Q: What does AMSET without the carriers' screening of phonons (r2SCAN's bands fitted to HSE06's, with spin-orbit coupling) give for chalcopyrite AgGaSe2 (I-42d)?
A: The AMSET electron drift mobility at T = 600 K is 218 cm2/V·s, the AMSET-predicted Seebeck coefficient α at 600 K for 10¹⁹ cm⁻³ electron doping is -146 μV K⁻¹, the electron mobility μe at 600 K along the second-highest-mobility axis (AMSET) is 205 cm2/V·s, the intrinsic electron–polar-phonon scattering rate at 600 K is 54.5 per ps, the relative contribution of polar optical phonons to electron scattering in the pure crystal at 600 K is 94 % and the n-type power factor anisotropy at 600 K (AMSET, best-axis peak over worst-axis value at the same doping) is 1.0.

Task: estimate the r2SCAN+rVV10 result for TlPbPS4 (Pnma).
Answer: density ρ 5.42 g cm⁻³, energy above the convex hull of competing phases -24 meV/atom and energy of cohesion 3.58 eV per atom
Experiment gives TlPbPS4 (Pnma) a density of 5.405 g/cm³ (orthorhombic, X-ray density).

Task: estimate the r²SCAN result for SrLaTa2O3N3 (Cm) (temperature: 300).
Answer: highest principal lattice thermal conductivity (LTC) at 300 K from an r2SCAN phonon BTE calculation 5.04 W/(m K), average LTC at 300 K excluding isotope scattering, from r2SCAN Boltzmann transport calculations 4.56 W/(m K), 4-phonon to total scattering rate ratio for heat-carrying modes (phonon BTE, r2SCAN, 300 K) 8.4 %, phonon mean free path at 50% cumulative lattice thermal conductivity at 300 K (BTE, r2SCAN) 11.7 nm, κ_lat along the a axis at 300 K from the phonon Boltzmann equation in r2SCAN 4.29 W/(m K) and κL along b at 300 K (r2SCAN, phonon BTE) 4.97 W/(m K)

Task: estimate the r²SCAN result for Mn3Ru13 (Amm2).
Answer: maximum magnetic moment on an individual atom 3.43 μ_B, spontaneous magnetization 0.08 T, abs(P(EF)) 0.00 % and lowest energy among non-FM spin configurations, referenced to FM -138 meV per magnetic atom

Q: What does r²SCAN give for Heusler Cu2HfAl (Fm-3m)?
A: The width of the photon-energy interval showing hyperbolic behaviour is 0.00 eV, the chroma C* is 15, the CIELAB lightness is 75.3, the CIELAB a* is 1, the colour coordinate b* is 15 and the minimum plasma frequency over polarization directions is 5.83 eV.

Task: estimate the HSE06 result for Be2SnGeP4 (I-4).
Answer: calculated energy band gap 1.61 eV

Task: estimate the r²SCAN result for Mg3TeSe2 (Cc).
Answer: density ρ 3.47 g cm⁻³, energy above the convex hull of competing phases 16 meV/atom and energy of cohesion 3.40 eV per atom

Q: What does HSE06 give for KMgP (P4/nmm)?
A: The net magnetization is 0.00 μB/atom.

Task: estimate the r2SCAN+rVV10 result for zinc-blende ZnSe (F-43m).
Answer: pressure coefficient of the mean refractive index -2.91 10⁻³ per GPa, stress-optical constant C_max 22.01 per TPa, maximum M2 (longitudinal acoustic mode) 6.08 10⁻¹⁵ s³/kg and maximum Brillouin figure of merit n⁷p²/(ρv) 21.6 10⁻⁹ m² s/kg

Task: estimate the PBE0 result for Sr2La2O5 (Cmcm).
Answer: calculated energy band gap 5.27 eV

Task: estimate the r²SCAN result for Hf3SiO8 (I-42m).
Answer: formation energy per atom -3.57 eV per atom

Task: estimate the r2SCAN+rVV10 result for HgZnS2 (P-4m2).
Answer: rigidity modulus 21 GPa and Young's modulus 57 GPa

Task: estimate the r2SCAN+U result for AgFe2Mo3O12 (P-1).
Answer: K0 51 GPa

Q: What does r2SCAN+rVV10 give for the (001) surface plane of PrAuTe2 (Pbcm)?
A: The surface formation energy is 0.69 J/m2.

Q: What does r2SCAN+rVV10, for the best-conducting or the mean polarisation give for Sc3C2 (R-3m)?
A: The threshold energy for interband transitions to give ε″ = 1 (most conductive or averaged polarisation) is 0.53 eV.

Q: What does Boltzmann equation in r2SCAN, with Se's mass set to 32.1 give for La4O4SeS2 (Amm2) (temperature: 300, mass of: Se, mass: 32.1)?
A: The directionally averaged κL at 300 K from the r2SCAN phonon BTE with one element's mass altered is 6.57 W/(m K), the r2SCAN Boltzmann-transport lattice thermal conductivity κl along the best-conducting direction at 300 K after mass substitution on one element is 8.57 W/(m K), the smallest principal component of the lattice thermal conductivity tensor at 300 K from the Boltzmann transport equation with r²SCAN and a modified mass for one element is 4.21 W/(m K), the ratio of κph along the most conductive direction to that along the least conductive at 300 K with one element assigned a different mass (Boltzmann transport, r²SCAN meta-GGA) is 2.04, the mean phonon thermal conductivity of the isotopically pure crystal at 300 K from the Boltzmann transport equation in r2SCAN, with the mass of one element altered is 6.59 W/(m K) and the mean phonon Γ/ω at 300 K (r2SCAN BTE, atomic mass of one species altered) is 1.71 %.